LaCoAl5 (P4/mmm) by r2SCAN -> mean Bader basin volume (La) 21.5 Å³, mean Bader basin volume (Co) 29.4 Å³, mean Bader basin volume (Al) 15.7 Å³
F6 Fe1 Li1 Ra1 (P312, No. 149) by r2SCAN+U -> mean Bader basin volume (Li) 3.0 Å³, mean Bader basin volume (Ra) 30.0 Å³, mean Bader basin volume (Fe) 7.3 Å³, mean Bader basin volume (F) 16.0 Å³
Co1 Fe1 Y2 (R3m, No. 160) by r2SCAN+rVV10 -> mean Bader basin volume (Y) 24.7 Å³, mean Bader basin volume (Fe) 19.8 Å³, mean Bader basin volume (Co) 20.6 Å³
Sc3 Si2 (P4/mbm, No. 127) by r2SCAN -> mean Bader basin volume (Sc) 13.8 Å³, mean Bader basin volume (Si) 27.7 Å³